With HSE06, we obtain for As-site O paired with As-site Te in zinc-blende gallium arsenide in F-43m (remark: the host may rearrange around O_As–Te_As(0); shallow levels aren't counted) a most negative thermodynamically stable charge state of 0 e.
Calculations on La-site Si paired with La-site Zr in A-type lanthanum oxide with HSE06 (remark: the host may rearrange around Si_La–Zr_La(-2); shallow levels aren't counted) yield a most negative thermodynamically stable charge state of -2 e.